## CdHgZnSe₃ (cadmium mercury zinc selenide) in #156
PET-OMat-S (machine-learned potential) results
formation energy: -0.48 eV per atom